- C14 Be₂Fe, (101̄0) surface plane, 3.6 Å thick: GGA-PBEsol electronic density of states near the Fermi level (within about 0.2 eV) 0.512 states/eV per atom, spin polarisation of the electronic states near the Fermi level -16.39 %, highest spin moment of any atom 2.251 Bohr magnetons
- Cr2O3 (R-3c), neutral Cu interstitial, 40-atom cell: GGA-PBEsol (remark: doubtful) total spin moment ms of the cell 0.000 Bohr magnetons, highest spin moment of any atom 2.107 Bohr magnetons
- ordered AlAs₀.₂₅P₀.₇₅ (P4̄3m): GGA-PBEsol formation enthalpy -0.53 eV atom⁻¹
- Pt₃Au (C2/c), (001) surface plane, 6.9 Å thick: PW91 (remark: doubtful: it includes the strain energy of another functional's geometry) surface energy per unit area 1.13 J/m^2